Calculated properties

the copper silver bromide CuAgBr2 (space group P-4m2) was studied in GFN1-xTB (tight binding) (remark: doubtful: the cell and its end members may not have kept one structure), where its CuBr–AgBr mixing energy (F-43m endmembers as reference) equals -15.15 meV per atom.